Simulation summary

Task: estimate the r2SCAN result for YZrAl₄ [F4̄3m, No. 216].
Answer: cell length a 7.674 Å, density 4.233 g/cc and mean NN distance 2.865 Å

Task: estimate the GW (G₀W₀@HSE06) result for double perovskite MgLa₂GeO₆ (at a pressure of 20 GPa).
Answer: theoretical smallest direct gap 6.741 eV

Task: estimate the r2SCAN+D3(BJ) result for 4H-tin disulfide (uniaxial strain ∥ [112̄0]: -2.4%).
Answer: V/N 22.7 A^3/atom

Task: estimate the WC result for Ga3P2As [P3m1] (-1.5% biaxial strain in the (0001) plane).
Answer: V/N 20.9 A^3/atom

Task: estimate the r2SCAN result for Pb₃SnSe₂Te₂ [R3m, No. 160].
Answer: V/N 31.6 A^3/atom

Task: estimate the SCAN+rVV10 result for FrLuSe₂ [R3̄m, No. 166] ((101̄0)-plane biaxial strain: +0.8%).
Answer: E(ε) − E(0) 0.923 meV per atom and average in-plane stress (tensile positive) 0.608 GPa

Task: estimate the PET-MAD-S 1.6+D3(BJ) (machine-learned potential) result for Mg₂AsH [R3̄m, No. 166].
Answer: lowest optical-branch frequency at the BZ center (negative for an imaginary mode) 218.4 cm-1

Q: What does AM05 give for Sc2MnOs2Sn [P-3m1] (remark: doubtful: it includes the strain energy of another functional's geometry)?
A: The E_form is -0.13 eV/atom.

Task: estimate the PET-OMAD-S (machine-learned potential) result for Al₄NP₂Bi [Pmm2, No. 25] (with the lattice vectors of Ga₄NP₂Bi).
Answer: lowest optical-branch frequency at the BZ center (negative for an imaginary mode) 59.75 cm-1

Task: estimate the LDA result for Si₂Ge₃ [Imma, No. 74].
Answer: V/N 20.8 A^3/atom

Task: estimate the PBEsol result for YSc₂InN₄ [Cmmm, No. 65] ((001)-plane biaxial strain: +1%).
Answer: lowest optical-branch frequency at the BZ center (negative for an imaginary mode) 106.9 cm-1

Q: What does r2SCAN+SOC give for V₄AuSnC₂ [P6̄m2, No. 187]?
A: The N(E) within ~0.2 eV of E_F is 0.648 states/eV per atom.

Task: estimate the HSE06 result for CrZnAl2 [I-4m2] (remark: doubtful: a missing or small moment may come from starting with too little spin, or none).
Answer: lowest optical-branch frequency at the BZ center (negative for an imaginary mode) 188.3 cm-1

Q: What does r2SCAN give for LaIr₂SiAs [I4mm, No. 107]?
A: The c-axis resistivity scaling figure of merit (ρ_0λ) is 15.29 10⁻¹⁶ Ω m².

Q: What does HSE06 give for La₂Rh₄NiPtB₂ [I4/mmm, No. 139]?
A: The V/N is 15.2 A^3/atom.

Task: estimate the HSE06 result for half-Heusler HfIrAs.
Answer: theoretical electronic band gap 0.26 eV

Task: estimate the r2SCAN result for NbW₅ [P1̄, No. 2].
Answer: cell length a 3.182 Å, b lattice parameter 5.290 Å, lattice parameter c 6.383 Å, density 17.29 g/cc, mean NN distance 2.743 Å and average distance between Nb and its 8 nearest neighbours 2.777 Å

Task: estimate the r2SCAN result for Cu₂SiS₃ [Cmc2₁, No. 36] (uniaxial strain ∥ [100]: +1%).
Answer: cell length a 11.02 Å, b lattice parameter 6.328 Å, lattice parameter c 6.032 Å, density 3.970 g/cc, mean NN distance 2.174 Å and shortest bond length from Si to its first coordination sphere 2.101 Å
Experiment gives Cu2SiS3 (high-temperature form, Cmc21) a = 3.684, c = 6.004 Å (298 K, on the paper's own axes). Experiment gives unstrained Cu2SiS3 (high-temperature form, Cmc21) a density of 3.81 g/cm³.

Task: estimate the PBEsol result for RbKAuP [Ama2, No. 40].
Answer: lowest optical-branch frequency at the BZ center (negative for an imaginary mode) 45.42 cm-1

Task: estimate the AM05 result for Hf₂CuC [P6₃/mmc, No. 194].
Answer: N(E) within ~0.2 eV of E_F 0.705 states/eV per atom

Task: estimate the PBEsol+SOC result for FeCo2In2Ga2 [Fmmm] (remark: doubtful: the run may have ended in a false, metastable or unconverged electronic or spin state).
Answer: N(E) within ~0.4 eV of E_F 0.838 states/eV per atom, maximum spin magnetic moment on a single atom 1.214 Bohr magnetons and maximum absolute local orbital moment 0.025 Bohr magnetons

Task: estimate the LDA result for MgHfSiO₅ [C2/c, No. 15].
Answer: V/N 12.4 A^3/atom

Task: estimate the PBEsol result for Ti₂NbBi [P4/mmm, No. 123].
Answer: V/N 18.4 A^3/atom

Task: estimate the r2SCAN-L result for indium antimonide (InSb) [Cmcm, No. 63].
Answer: theoretical electronic band gap 0.00 eV
Experiment gives InSb (ZnS type, F-43m) a band gap of 0.17 eV (298 K).

Q: What does PBEsol give for ZrTi₂N₃ [R32, No. 155]?
A: The electron-phonon resistivity at 300 K is 18.7 μΩ-cm.

Task: estimate the PBEsol result for Rb₄Pd₂SeS₃ [Cm, No. 8].
Answer: static k value 9.6

Task: estimate the mBJ result for KBeN [Cmce, No. 64] (remark: doubtful).
Answer: harmonic average of the effective mass of holes over crystal directions 2.728 m0

Task: estimate the HSE06 result for NbPtCu [P6̄m2, No. 187].
Answer: lowest optical-branch frequency at the BZ center (negative for an imaginary mode) 61.82 cm-1

Q: What does PBEsol give for SiGe₃O₈ [P1, No. 1]?
A: The largest normal-mode wavenumber at the simulation cell's Brillouin-zone center is 1038 cm-1 and the mixing energy relative to GeO₂ and SiO₂ in the C2 structure is 7.317 meV per atom.

Q: What does r2SCAN give for BeZnSnPbAs₄ [I4̄, No. 82]?
A: The cell length a is 5.778 Å, the lattice parameter c is 11.65 Å, the density is 5.978 g/cc and the mean NN distance is 2.398 Å.

Q: What does PET-OMat-S (machine-learned potential) give for Ba₂CoGe [Cm, No. 8]?
A: The V/N is 34.4 A^3/atom.

Task: estimate the PBEsol result for NaLiZnSnSe₄ [Pc, No. 7] (remark: without LO-TO splitting).
Answer: maximum zone-center phonon frequency (no LO-TO splitting) 332 cm-1